r2SCAN+rVV10 run on KPbTbBr6 [P-31c] finished: effective mass of electrons in the (001) plane = 4.3 m_e, effective mass of electrons along the crystallographic c axis = 4.7 m_e
r2SCAN run on K4ZnSi2O7 [P-1, triclinic] finished: electron effective mass at 10° from the normal to the ac plane = 0.51 m_e, electron effective mass along a direction 12° from [101] = 0.55 m_e, electron effective mass along [10−1] = 0.60 m_e
r2SCAN+rVV10 run on FrLiZnTe2 [I-4m2, tetragonal] finished: effective mass of electrons in the (001) plane = 0.18 m_e, effective mass of electrons along the crystallographic c axis = 0.24 m_e
r2SCAN run on NdTa3O9 [P21/m] finished: me* along b = 0.60 m_e, electron effective mass along a direction 10° from [10−1] = 0.98 m_e, electron effective mass at 23° from the normal to the bc plane = 2.4 m_e
r2SCAN+rVV10 run on C13H15NO2 [P-1, triclinic] finished: electron effective mass along the a axis = 3.1 m_e, conduction-band effective mass at 4° from the c axis = 39 m_e
r2SCAN run on Li3Mg2F7 [Cmc21] finished: effective mass of electrons along the crystallographic c axis = 0.64 m_e, me* along b = 0.66 m_e, electron effective mass along the a axis = 0.67 m_e
r2SCAN+rVV10 run on C8H5N5 [P-1, triclinic] finished: electron effective mass along a direction 18° from [1−10] = 3.9 m_e, electron effective mass along a direction 16° from [11−1] = 5.3 m_e, electron effective mass along a direction 5° from [111] = 41 m_e
r2SCAN+rVV10 run on C14H16N2O6Zn [P21/c, monoclinic] finished: electron effective mass along a direction 10° from [101] = 12 m_e, me* along b = 29 m_e, electron effective mass along a direction 4° from [10−1] = 49 m_e
r2SCAN run on Rb2KRuOF5 [I4mm, tetragonal] finished: effective mass of electrons in the (001) plane = 18 m_e
r2SCAN+rVV10 run on Cs3KW2S8 [P-3m1] finished: effective mass of electrons in the (001) plane = 1.5 m_e, effective mass of electrons along the crystallographic c axis = 2.6 m_e
r2SCAN run on Ce2O(CN2)2 [C2/c, monoclinic] finished: effective mass of electrons at an angle of 6° to the normal of the ab plane = 11 m_e, me* along b = 39 m_e
r2SCAN+U run on Ba2HoUO6 [I4/m, tetragonal] finished: effective mass of electrons in the (001) plane = 3.8 m_e, effective mass of electrons along the crystallographic c axis = 2.9 m_e
r2SCAN run on RbZn4As3 [R-3m, rhombohedral] finished: effective mass of electrons in the (001) plane = 0.078 m_e, effective mass of electrons along the crystallographic c axis = 0.77 m_e
r2SCAN run on ordered Mg0.5Cd0.5S [R-3m, rhombohedral] finished: effective mass of electrons in the (001) plane = 0.32 m_e, effective mass of electrons along the crystallographic c axis = 0.29 m_e
r2SCAN+rVV10 run on AcI2Cl [Cmcm] finished: electron effective mass along the a axis = 0.94 m_e, me* along b = 1.0 m_e, effective mass of electrons along the crystallographic c axis = 1.5 m_e
r2SCAN+U run on CeMoO4Cl [P21/c, monoclinic] finished: effective mass of electrons along the crystallographic c axis = 1.8 m_e, me* along b = 5.8 m_e